Computed values

* LiGeBiS3 [P3m1]: HSE06 calculated smallest direct gap 1.643 eV, shear modulus (Hill average) 13.91 GPa, Young's modulus (Hill average) 37.80 GPa, elastic constant C11 95.72 GPa, elastic constant C12 36.15 GPa, elastic constant C13 23.21 GPa
* C20H17N3O3 [P1], at 1.5 GPa: r2SCAN+D3(BJ) calculated smallest direct gap 3.261 eV